Simulation summary

Crystal; System; Theory; Remark; Reaction energy (each species adsorbed separately) [eV]
the reaction NiCl2* → NiCl* + Cl* on Ni-terminated δ-Ni2Si(100) (axes b < a < c) precovered with 5.7 I per nm²; 1.05 nm² cell; r²SCAN+rVV10//rev-vdW-DF2; "this method puts whole depositions too far uphill; it may split as it lands"; -0.27